Calculated properties

* fully strained Si0.75Ge0.25(001)-(2×1) on the Si lattice, Cl-covered, in-plane strain −1.0%, reaction SiH4(g) + Cl* → H* + SiH3Cl(g) (exchange with a surface group; the two bonds swap partners) at a surface Si atom, surface supercell of 2.36 nm²: rev-vdW-DF2//r2SCAN+rVV10 (remark: not checked against measurements; one random arrangement of the alloy) precursor-state adsorption energy before reaction (negative = bound) -0.13 eV, reaction energy from separated reactants to separated products 0.01 eV, ΔE_rxn from the separated reactants to the adsorbed products, prior to desorption 0.08 eV
* Si(110), with one H on each top Si atom, etch step (*Si)(*SiH)SiF2 + HF(g) → (*SiH)SiF3 + *SiH (HF breaking the Si-Si back bond; once the site has reacted with 1 HF), 1.25 nm² cell: HSE06-D3(BJ)//r2SCAN+rVV10 with a CCSD(T) cluster correction (remark: not checked against measurements) adsorption energy of the pre-reaction complex (negative if exothermic) -0.23 eV, product energy minus the sum of the isolated reactant energies -2.03 eV
* hydroxylated α-Al2O3(0001), with 15.3 bridging OH per nm², reaction O-H* + SiMe3(NHSiMe3) → O-SiMe3* + SiMe3(NH2) (first ligand exchange), 1.37 nm² cell: r2SCAN+rVV10 (remark: not checked against measurements) precursor-state adsorption energy before reaction (negative = bound) -0.79 eV, reaction energy from separated reactants to separated products -0.27 eV, reaction energy at the most stable site found, from separated reactants to separated products -0.41 eV, ΔE_rxn from the separated reactants to the adsorbed products, prior to desorption -0.97 eV, ΔE_des of the gaseous product 0.69 eV
* hydroxylated (101) surface of α-cristobalite SiO2, 4.9 OH nm⁻², all single silanols, reaction O-SiMe2(NMe2)* + H2O2 → O-SiMe(NMe2)(OMe)* + H2O (oxidant's insertion; following O-H* + SiMe2(NMe2)2 → O-SiMe2(NMe2)* + HNMe2; the grafted Si is bonded to one O of the surface), surface supercell of 1.63 nm²: rev-vdW-DF2//r2SCAN+rVV10 (remark: not checked against measurements) precursor-state adsorption energy before reaction (negative = bound) -0.63 eV, reaction energy from separated reactants to separated products -3.41 eV, reaction energy at the most stable site found, from separated reactants to separated products -3.58 eV, ΔE_rxn from the separated reactants to the adsorbed products, prior to desorption -4.14 eV, ΔE_des of the gaseous product 0.73 eV
* β-Si3N4(0001) with 6.0 F and 6.0 NH per nm², etch step (*N)SiF3 + CHF3(g) → *N(CHF2) + SiF4(g) (CHF3 breaking the last Si-N back bond; once the site has reacted with 2 HF), 1.50 nm² cell: ωB97M-V//r2SCAN+rVV10 with a CCSD(T) cluster correction (remark: not checked against measurements) adsorption energy of the unreacted molecule (negative = exothermic) -0.36 eV, reaction energy from the separated reactants to the separated products -0.45 eV, ΔE_rxn (separated reactants → adsorbed products, before desorption) -0.78 eV
* uncovered β-Ga2O3(010), reaction SiMe3(NMe2) → SiMe3* + NMe2* (dissociative adsorption), surface supercell of 1.37 nm²: rev-vdW-DF2//r2SCAN+rVV10 (remark: not checked against measurements) precursor-state adsorption energy before reaction (negative = bound) -1.76 eV, reaction energy with the separated reactants as the zero of energy, to the product -3.01 eV
* clean (110)-oriented InP surface, reaction Mg(C5H5)2(g) → MgC5H5* + C5H5* (dissociative adsorption; MgC5H5 goes to the In atom and C5H5 to the P atom) at two top atoms that surface each other across a trough (bare In and bare P), surface supercell of 1.47 nm²: HSE06-D3(BJ)//r2SCAN+rVV10 (remark: not checked against measurements) precursor-state adsorption energy before reaction (negative = bound) -1.34 eV, reaction energy with the separated reactants as the zero of energy, to the product -0.19 eV
* AlN(10-10), with one NH2 on each top Al and one H on each top N, reaction N-H* + AlMe2Cl → N-AlMeCl* + CH4 (first ligand exchange), 0.93 nm² cell: ωB97M-V//r2SCAN+rVV10 (remark: not checked against measurements) precursor-state adsorption energy before reaction (negative = bound) -1.81 eV, reaction energy from separated reactants to separated products -2.62 eV, reaction energy at the most stable site found, from separated reactants to separated products -2.87 eV, ΔE_rxn from the separated reactants to the adsorbed products, prior to desorption -2.74 eV, ΔE_des of the gaseous product 0.12 eV
* otherwise H-covered Si(001)-2×1, reaction SnH4(g) → SnH3* + H* (dissociative adsorption; SnH3 goes to the Ge atom and H to the Si atom) at the two atoms of one dimer (bare Si and bare Ge), 2.36 nm² cell: ωB97M-V//r2SCAN+rVV10 with a CCSD(T) cluster correction (remark: not checked against measurements) precursor-state adsorption energy before reaction (negative = bound) -0.67 eV, reaction energy with the separated reactants as the zero of energy, to the product -2.63 eV
* NH2/H-terminated GaN(10-10), with one NH2 per surface Ga and one H per surface N, reaction NH2* + H2S → SH* + NH3 (surface group's replacement), surface supercell of 0.99 nm²: rev-vdW-DF2//r2SCAN+rVV10 (remark: not checked against measurements) precursor-state adsorption energy before reaction (negative = bound) -0.35 eV, reaction energy from separated reactants to separated products -0.49 eV, reaction energy at the most stable site found, from separated reactants to separated products -0.65 eV, ΔE_rxn from the separated reactants to the adsorbed products, prior to desorption -0.81 eV, ΔE_des of the gaseous product 0.32 eV
* (01-12) InF3 surface, ligand transfer F* + Sn(acac)2 → acac* + SnF(acac), which hands acac to a top In atom (originally bonded to 6 F), cell area 1.17 nm²: ωB97M-V//r2SCAN+rVV10 (remark: not checked against measurements; crowded by its periodic images) adsorption energy of the unreacted molecule (negative = exothermic) -1.83 eV
* clean GaN(10-10), with one Al atom in the nearest like top site that isn't bonded to the site, reaction NH3(g) → NH2* + H* (dissociative adsorption; NH2 goes to the Ga atom and H to the N atom) at two bonded surface atoms (bare Ga and bare N), 1.32 nm² cell: HSE06-D3(BJ)//r2SCAN+rVV10 (remark: not checked against measurements; the adsorbed state is at another site) precursor-state adsorption energy before reaction (negative = bound) -1.99 eV